{"compound": "Pb2Sn2SSe3", "space_group": "P4mm", "system": "(110) surface, 14.9 Å film", "method": "sX-LDA", "electron affinity [eV]": 3.9}
{"compound": "In4NPAs2", "space_group": "Pmm2", "system": "silicon substitutional on phosphorus, 1 of 4 replaced", "method": "HSE06 hybrid DFT", "theoretical gap between filled and empty levels [eV]": 0.000}
{"compound": "W8Mo", "space_group": "I4/mmm", "system": "neutral interstitial nitrogen atom, 27 atoms per supercell", "method": "HSE06 hybrid DFT", "density of states within about 0.4 eV of the Fermi level [states/eV per atom]": 0.408}
{"compound": "B7N5P2", "space_group": "R3m", "system": "silicon substitutional on boron (site 5 of 7), 3.57% Si doping", "method": "DFT (PBEsol)", "density of states within about 0.4 eV of the Fermi level [states/eV per atom]": 0.100}
{"compound": "Ra2TeH2", "space_group": "I4/mmm", "method": "DFT (PBEsol)", "volume [Å³/atom]": 28}
{"compound": "InGaSSe", "space_group": "P2/m", "system": "(100) surface, 14.2 Å film", "method": "HISS", "remark": "doubtful: it includes the strain energy of another functional's geometry", "surface energy [J/m2]": 0.9}
{"compound": "AgCoCl3", "space_group": "Cmc21", "system": "nanosheet, 2-layer stack", "method": "PET-OMat-S+D3(BJ) (machine-learned potential)", "remark": "not the ground state", "cleavage energy [J/m2]": 0.2}
{"compound": "Na2LaBiTe4", "space_group": "P2/m", "system": "neutral bismuth self-interstitial, 32-site supercell, all Δμ = 0 relative to the elemental phases", "method": "HSE06 hybrid DFT", "remark": "doubtful: it includes the strain energy of another functional's geometry", "defect formation energy [eV]": 2.3}